Computed values

Crystal	Space group	System	Theory	Remark	Result
Pd₃HfSc₂Ge₃ (110)	Amm2, orthorhombic	7.3 Å film	r²SCAN+SOC	doubtful: it includes the strain energy of another functional's geometry	surface energy 1.84 J m-2
TaNbMo2	Cmm2	(010) surface, 9.2 Å film	hybrid DFT (HSE06)	-	computed band gap Eg 0.00 eV
CrTiHfN3	P3m1	(11-20) surface, 6.1 Å film	DFT (r2SCAN)	not the ground state	net spin moment 0.40 μ_B/atom
V₄HgZn₃O₁₄	C2, monoclinic	-	DFT (PBEsol)	-	me* 2.39 m₀
In₂SeS	P3m1, trigonal	substitutional As impurity at the Se site (As_Se) (site 2 of 3), 1 in 9	rVV10	doubtful	substitutional energy 1.61 eV
CrMo₂W	F4̄3m, cubic	-	DFT (PBEsol)	-	V/N 14.4 Å³ per atom
Al₆CoRh₃Ru₂	Fmmm, orthorhombic	substitutional Ga impurity at the Al site (Ga_Al) (next to 4 Rh and 4 Ru), 1 in 12	DFT (r2SCAN)	-	a-axis lattice constant 5.921 Å; unit cell dimension b 5.922 Å; c lattice constant 17.70 Å; average nearest-neighbor distance at the 8-coordinate dopant site 2.576 Å; atomic volume change ΔΩ/Ω0 0.160 %
MgSc3N	P1	neutral Sc vacancy (site 3 of 6), 30-atom cell	WC	-	electronic density of states near the Fermi level (within about 0.4 eV) 0.993 states/eV per atom